{"formula": "iridium", "sg": "Fm-3m", "case": "decohesion at a (111) layer of lanthanum atoms substituting for iridium, 1 La per 4 primitive in-plane unit cells (planar density 3.91 × 10¹⁴ cm⁻²), electrically neutral cell, fracture plane between layers initially 2.22 Å apart", "xc": "r2SCAN meta-GGA", "remark": "r2SCAN probably overstates the clean faces' magnetism", "rigid separation energy in the large-separation limit [J m⁻²]": 4.010}